Mg5CBi2 [Cmcm] | PET-MAD, harmonic, on a structure that the potential relaxed and DFT didn't | wavenumber of the lowest-lying q = 0 optical phonon computed with an ML potential (negative for an unstable mode) 43 cm^-1 | highest Γ-point phonon frequency without LO-TO splitting (machine-learning potential) 553 cm^-1 | lowest phonon frequency at cell-doubling wavevectors from a machine-learning potential (negative if imaginary) 18 cm^-1 | largest imaginary phonon frequency from a machine-learning potential (given as negative, 0 if none) 0 cm^-1 | highest phonon wavenumber calculated with a machine-learning force field 569 cm^-1 | MLIP-predicted mean phonon wavenumber 206 cm^-1
ScMoO4F [C2/c] | DFT-HSE06 | total magnetic moment per atom 0.00 Bohr magnetons per atom
AgSiTe2 [Pc] | r2SCAN+rVV10 | total magnetic moment per atom 0.00 Bohr magnetons per atom
NiPd2Ag [P4/mmm] | DFT-r2SCAN | total magnetic moment per atom 0.34 Bohr magnetons per atom
PbF2 [Fm-3m] | DFT-r2SCAN | E_form -2.56 eV per atom [measured: formation enthalpy = -675.99 kJ/mol (β, 298.15 K)]
Sc2Mn3Al2B3 [C2/m] | DFT-r2SCAN | bulk elastic modulus 102 GPa
LiMgMn2Ge2 [P4mm] | DFT-r2SCAN | E_form -0.28 eV per atom
Ni3N [P6322] | DFT-r2SCAN | E_form 0.03 eV per atom